First-principles data

PET-MAD-S 1.6+D3(BJ) (machine-learned potential) gives AgHgPS4 (space group I-4) a minimum optical phonon frequency ω_min at the Γ point (imaginary modes negative) of 32.98 cm-1. MACE-MPA-0 (machine-learned potential) gives LaNiBi2 (space group P4/nmm) a minimum optical phonon frequency ω_min at the Γ point (imaginary modes negative) of -59.77 cm-1. Stillinger-Weber (force field) gives ordered Cd0.125Hg0.375Zn0.5S (space group P3m1) a minimum optical phonon frequency ω_min at the Γ point (imaginary modes negative) of 24.00 cm-1. MACE-MPA-0 (machine-learned potential) predicts that Ca3ScNSb2 (space group Immm) has a minimum optical phonon frequency ω_min at the Γ point (imaginary modes negative) of -156.9 cm-1.